| Formula | Space group | System | Method | Remark | Result |
|---|---|---|---|---|---|
| Ca2F3Cl | R3m | - | GGA-PBEsol | - | unit cell dimension a 3.837 Å; lattice parameter c 23.33 Å; ρ_calc 2.891 g/cm^3; average nearest-neighbor distance ⟨dNN⟩ 2.346 Å; mean interatomic distance between chlorine and its 10 nearest neighbouring atoms 3.064 Å |
| ordered Ga0.5In0.5As0.5Sb0.5 | R3m | - | revPBE | - | electronic density of states near the Fermi level (within about 0.2 eV) 0.102 states/eV per atom |
| LiNbO3-type ZnGeO3(11-20) surface | - | 5.0 Å film | GGA-PBEsol | - | average nearest-neighbor distance ⟨dNN⟩ 1.869 Å; height difference between the highest and lowest nuclei in the film 4.400 Å; shortest interatomic distance d_min 1.776 Å |
| hexagonal La2O3 | P-3m1 | neutral vacant O site (4-fold site), under +1.5% of biaxial strain in the (0001) plane, 30-atom cell, La-rich | PET-OMat-S (machine-learned potential) | - | formation energy E_f 0.8 eV |
| TiMoSi2(010) surface | P21/m | 4.0 Å film | GGA-PBEsol | - | surface energy γ 2.1 J m-2 |
| Sb2STe2 | - | Si substituting for Sb (5-fold site) in a sheet, 1 in 12 | GGA-PBE | - | substitution energy E_sub 1.0 eV |
| 1H-CaAlSi | P-6m2 | - | GGA-PBEsol | - | electronic density of states near the Fermi level (within about 0.4 eV) 0.355 states/eV per atom |
| ordered Hf0.5Zr0.5GeO4 | I-4m2 | - | GGA-PBE | - | ρ_calc 6.279 g/cm^3; average nearest-neighbor distance ⟨dNN⟩ 1.826 Å; unit cell dimension a 6.744 Å; lattice parameter c 6.314 Å; mean interatomic distance between germanium and its 4 nearest neighbouring atoms 1.764 Å |
| CeZr3O8 | Pm-3m | - | WC | doubtful: it includes the strain energy of another functional's geometry | formation energy from the elements -3.5 eV per atom |
| TiSnS3Te | P3m1 | Te-site As, 1 in 4 | PBE+D3(BJ) | - | electronic density of states near the Fermi level (within about 0.4 eV) 0.212 states/eV per atom |
| Ru2CoNiAl4 | R-3m | neutral vacant Ni site, 32-atom cell | GGA-PBEsol | - | electronic density of states near the Fermi level (within about 0.4 eV) 0.330 states/eV per atom |
| Pb2CdSn3Te6 | P4/mmm | neutral antisite Cd on the Te sublattice (next to 1 Cd, 1 Pb and 4 Sn), 24-atom cell, from the pure elements | GGA-PBEsol | - | formation energy E_f 1.3 eV |
| MgHg2(001) surface | C2/m | 13.5 Å film | GGA-PBEsol | doubtful: the cells may differ in a second way, such as a distortion that only some of them made, so their differences needn't come from the stated change | work function φ 4.1 eV |
| LiOsO3 | R-3c | - | r²SCAN | - | calculated E_gap 0.0 eV |
| FeBiSbTe4 | R3m | isolated sheet, 2 layers | rev-vdW-DF2 | - | electronic density of states near the Fermi level (within about 0.2 eV) 0.754 states/eV per atom; spin polarization around the Fermi energy -53.95 %; maximum atom-resolved spin moment 3.067 μB |
| FeCoNi(010) surface | Imm2 | 7.0 Å film | GGA-PBE | - | work function φ 4.2 eV |
| ordered Sn0.5Ge0.5Se2 | P2/m | isolated sheet, 1 layer | DFT-LDA | doubtful: it includes the strain energy of another functional's geometry | formation energy from the elements -0.2 eV per atom |
| TiWC2(11-20) surface | R-3m | 9.1 Å film | DFT-LDA | - | electronic density of states near the Fermi level (within about 0.2 eV) 0.376 states/eV per atom |
| InAlS2O | C2 | - | GGA-PBEsol | doubtful: the gap is so narrow that the bands may be inverted | average electron effective mass 0.13 mₑ |
| TiTaSi4 | F222 | - | optB88-vdW | - | electronic density of states near the Fermi level (within about 0.4 eV) 0.277 states/eV per atom |
| Sn7ZnO8 | Cm | - | PBE+D3(BJ) | - | formation energy from the elements -1.3 eV per atom |
| Mg2GaAl3O8 | P1 | neutral O vacancy (site 7 of 8), 28-atom cell, from the pure elements | MACE-MPA-0+D3(BJ) (machine-learned potential) | - | formation energy E_f 4.2 eV |
| zinc blende GaSb(110) surface | F-43m | 6.6 Å film | GGA-PBE | - | surface energy γ 0.5 J m-2 |
| Al4As3P | P-43m | - | DFT-LDA | - | compression modulus 79 GPa |
| ordered Ta0.5Nb0.5P | Imm2 | neutral antisite Nb on the Ta sublattice, 32-atom cell, from the pure elements | optB88-vdW | doubtful: it includes the strain energy of another functional's geometry | formation energy E_f -0.1 eV |
| rock salt ZrAs | - | neutral vacant Zr site, 32-atom cell | GGA-PBE | - | average nearest-neighbor outward relaxation at the defect site -0.099 Å; maximum host-atom displacement 0.099 Å |
| MnZn(110) surface | Pm-3m | 6.2 Å film | DFT-LDA | - | electronic density of states near the Fermi level (within about 0.2 eV) 0.899 states/eV per atom; spin polarization around the Fermi energy -52.63 %; maximum atom-resolved spin moment 3.680 μB |
| O3-NaTiO2 | R-3m | - | GGA-PBE | - | V/N 11 Å^3/atom |
| khatyrkite (Al2Cu) | - | (101) surface, 11.3 Å film | GGA-PBEsol | - | average nearest-neighbor distance ⟨dNN⟩ 2.490 Å; height difference between the highest and lowest nuclei in the film 9.989 Å; shortest interatomic distance d_min 2.407 Å |
| GeSi5N8 | Pm | neutral N vacancy (site 8 of 8), 28-atom cell | mBJ | doubtful | maximum atom-resolved spin moment 0.180 μB |
| ordered Zr0.5Ti0.5N(11-20) surface | P-6m2 | 4.6 Å film | GGA-PBEsol | - | surface energy γ 2.8 J m-2 |
| BiSbTe2Se | - | isolated sheet | GGA-PBE | doubtful | ionization potential 5.2 eV |